DFT results

When F-43m AlSb containing 5.4×10²⁰ cm⁻³ of Ge_Al defects (3.12% of Al sites) (periodic dopant array, charge state q = 0, cell fixed to the undoped r2SCAN+rVV10 lattice, no SOC) is calculated with HSE06 on r2SCAN geometries (remark: not checked against measurements), the doping-induced valence band edge shift (aligned at the host cores) is -0.016 eV, the spectral weight retained by the valence band edge is 100 %, the Ge share of the VB edge is 0.6 %, the VBM exchange splitting ΔE_ex (minority − majority) is 0.012 eV, the shift of the conduction band minimum on doping, referenced to the host atomic cores is 0.010 eV and the unfolded spectral weight of the conduction band minimum is 85 %.